Formula	Symmetry	Case	experiment	Method	Result
Fe6CuSn4	R-3m	at 5 GPa	-	PBEsol	atomic volume 14.4 Å³/atom
ordered Sc0.6In0.4N	I4/mmm	-	-	PET-OMat-S (machine-learned potential)	min. optical phonon freq. at Γ (imag. as negative) 102.8 1/cm
CMoNZr	R3m	-	-	SevenNet-0 (machine-learned potential)	formation enthalpy -0.78 eV per atom
MnCo4Ni3 intermetallic	P-4m2	+2% uniaxial strain along [001]	-	PBEsol	total magnetic moment per atom 1.44 μ_B/atom
PtPdSi2	Pmn21	-1.2% uniaxial strain along [100]	-	r2SCAN	mean density of states in a window of roughly ±0.2 eV centred on E_F 0.222 states/eV per atom
barium metastannate	P63/mmc	-	BaSnO3 (Pm-3m): density 7.24 g/cm³	PBE	crystallographic density D_x 5.938 g/cc; mean nearest-neighbour distance 2.291 Å; lattice constant a 5.970 Å; c lattice constant 5.509 Å; ⟨d_NN⟩ (Sn site, 6-fold coordination) 2.117 Å
VMo2NiSi2 (vanadium molybdenum nickel silicide)	Pmma	-	-	PBE	crystallographic density D_x 7.327 g/cc; mean nearest-neighbour distance 2.445 Å; lattice constant a 4.934 Å; cell parameter along the b axis 3.700 Å; c lattice constant 8.880 Å; ⟨d_NN⟩ (Mo site, 4-fold coordination) 2.580 Å
SnSiO4	C2	+2.4% biaxial strain in the (010) plane	-	GW (G0W0 from PBE)	calculated energy gap 4.72 eV
NbRh3	Pm-3m	-	-	PBE	C44 180.7 GPa
diamond cubic elemental silicon	-	-	-	PET-OMat-S (machine-learned potential)	energy relative to the I-43m phase -85.22 meV atom⁻¹
TiSiO4	Cmmm	-1% biaxial strain in the (001) plane	-	r2SCAN	calculated minimum direct band gap 1.501 eV
BaCuNiSb2 (barium copper nickel antimonide)	I-4m2	-	-	PBE	atomic volume 23.8 Å³/atom